DFT results

Calculations on Al(CO3)F [P-6] with HSE06 yield a calculated smallest direct band-gap energy Eg,dir of 8.50 eV. Calculations on HfTa5C5 [C2/m, monoclinic] with r2SCAN yield a cell volume per atom of 12.1 Å³/atom.